Simulation summary

## HfIrLiSi [F-43m, #216]
SCAN+rVV10 results
atomic volume: 14.1 Å3/atom

## Au$_{2}$CuGa [P4/mmm, #123]
WC results
atomic volume: 15.5 Å3/atom